| Crystal | Space group | Case | measured | Functional | Electron affinity [eV] |
|---|---|---|---|---|---|
| AlAs (1 1 0) | - | 12.1 Å film | AlAs (zincblende, F-43m): electron affinity 3.5 eV (298 K) | TPSS | 4.34 |
| NaO4S (0 0 1) | P-1 | 17.3 Å film | - | LDA | 3.02 |
| AuCl4K5 (1 1 0) | C2/m | 12.6 Å film | - | PBEsol | 1.66 |
| HgZnTe2 | I-42d | (110) surface, 8.9 Å film | - | r²SCAN+rVV10 | 3.80 |
| Ba2In2O5 (0 0 1) | C2/m | 5.9 Å film | - | HISS | 3.15 |
| AlBN2 (1 0 0) | P-4m2 | 9.8 Å film | - | r2SCAN | 2.98 |
| BiHSrZn (11-20) | P3m1 | 6.7 Å film | - | r²SCAN+D4 | 2.80 |
| CaMgS2 (0 0 1) | Cmcm | 8.2 Å film | - | HISS | 1.54 |
| Cs2F6RbSc (1 1 0) | Fm-3m | 9.9 Å film | - | HISS+SOC | 1.42 |
| Cu2MgS2Se2Si (1 1 0) | Fmm2 | 5.5 Å film | - | N12-SX | 3.73 |
| CdZn3Se3Te | P3m1 | (11-20) surface, 6.2 Å film | - | PBEsol | 3.70 |
| CaINSr (11-20) | R-3m | 7.7 Å film | - | HSE06 | 2.02 |
| BaHfSe3 (0 1 0) | Cmcm | 10.7 Å film | - | HSE06 | 3.82 |
| MgTe2Zn | - | (110)-cut slab, about 11 Å thick, with Se for the outermost Te | - | r2SCAN | 3.45 |
| AuSnInSe3 | Cmcm | (110) surface, 11.5 Å film | - | LDA | 4.93 |
| Se4SnZr | P21/m | atomically thin sheet, 2 layers | - | r²SCAN+rVV10 | 5.27 |
| InAlAsSb | Pmn21 | (110) surface, 15.0 Å film | - | HSE06 | 3.77 |
| InN6Sc2Y3 (0 1 0) | Cmmm | 21.3 Å film | - | LDA | 3.24 |
| HgISbTe (0 1 0) | Cm | 4.2 Å film | - | PBEsol | 3.62 |
| As2S2Se | P21/c | sheet, 2 layers | - | rMGGAC | 3.65 |
| CFLaN2 (1 1 0) | P21/m | 9.4 Å film | - | PBEsol | 2.46 |
| CdZn4S3Se2 | I-4m2 | (100) surface, 3.9 Å film | - | vdW-DF-C09 | 3.02 |
| Br3In | C2/m | atomically thin sheet, 3 layers | - | BEEF-vdW | 5.11 |
| Cd4HgS4Te (1 0 0) | Imm2 | 8.5 Å film | - | r2SCAN | 4.32 |